DFT results

| Crystal | Space group | System | Theory | Remark | Surface energy [J/m²] |
|---|---|---|---|---|---|
| (112) Ho3Ga8 surface | Immm, #71 | - | DFT-r2SCAN | - | 0.94 |
| (010) Sc7HfW11SbO48 surface | P1, #1 | - | DFT-r2SCAN | - | 0.44 |
| (0001) Cs3Sc8Zr3Se16 surface | R3m, #160 | - | DFT-PBEsol | - | 0.27 |
| scandium pyrogermanate (Sc2Ge2O7) | C2/c, #15 | (112) surface | DFT-r2SCAN | - | 1.20 |
| (213) Rh2TaIn surface | I4/mmm, #139 | - | DFT-r2SCAN | - | 1.92 |
| (111) LiCl·H2O surface | Pmma, #51 | - | r2SCAN+rVV10 | - | 0.34 |
| (01-15) Pb2MgTeO6 surface | R-3, #148 | - | r2SCAN+rVV10 | - | 1.20 |
| (010) AcVO3 surface | C2/c, #15 | - | DFT-r2SCAN | - | 1.35 |
| (110) LiPt2Al surface | Fm-3m, #225 | - | r2SCAN+rVV10 | - | 1.67 |
| SnONH | R3m | (01-18) surface | r2SCAN+rVV10 | may be polar | 1.06 |
| (11-2) Ca7Mn16SiAs16 surface | Cm, #8 | - | DFT-r2SCAN | may be polar | 0.84 |
| (015) MoPt2-type WPt2 surface | - | - | DFT-r2SCAN | - | 2.63 |
| (010) Rb2GeBr4 surface | Pnma, #62 | - | DFT-r2SCAN | - | 0.12 |
| (10-2) LiCa6Mg4ScS12 surface | C2, #5 | - | r2SCAN+rVV10 | - | 0.60 |
| Tl(OH)F2·H2O | Cm | (010) surface | r2SCAN+rVV10 | - | 0.48 |
| (11-1) CeHf3O8 surface | P1, #1 | - | DFT-r2SCAN | may be polar | 1.27 |